HISS gives La2NiPdMn2Ge4 [C222] (remark: doubtful) a formation energy referenced to the I-4m2 phases of LaPdMnGe2 and LaNiMnGe2 of -1.856 meV atom⁻¹.